DFT results

hexagonal gallium monosulfide (0001) / band alignment in G0W0 (on r²SCAN's bands) / ionization energy (G0W0): 6.70 eV; vs experiment: GaS (P63/mmc): ionisation energy = 6.5 eV
PbFCl-type lead fluoride iodide (001), against: water / band alignment in G0W0 (on r²SCAN's bands) / ionization energy (G0W0): 7.68 eV / EA (G0W0): 4.25 eV / conduction-band margin for H₂ generation at pH 7 from one-shot GW: -0.22 eV / E(O2/H2O) − E_VBM (G0W0, pH 7): 2.42 eV / lower of the G0W0 driving forces for HER and OER on the most stable facet at pH 7: -0.22 eV